| formula | symmetry | case | method | volume [A^3/atom] |
|---|---|---|---|---|
| orthorhombic HfSi₂Ti | Pmc2₁, no. 26 | -1% uniaxial strain along [010] | MACE-MPA-0 (machine-learned potential) | 15.9 |
| tetragonal Mg₅S₄Te | I4̄m2, no. 119 | - | DFT (PBEsol) | 24.4 |
| Hf2ZrTiO8 | Pmm2 | - | DFT (PBE) | 13.6 |
| B1 CaSe | - | +0.75% uniaxial strain along [110] | DFT (PBEsol) | 25.3 |
| tetragonal Ga₄Pd₄SrZr | P4mm, no. 99 | -4.5% biaxial strain in the (001) plane | DFT (PBE) | 18.4 |
| ZrSi3O8 | Fmm2 | - | DFT (PBEsol) | 20.6 |
| In4As3P | P-43m | +2.25% uniaxial strain along [001] | AM05 | 28.2 |
| tetragonal GeO₄Si | I4₁md, no. 109 | - | rigid-ion Morse (force field) | 8.9 |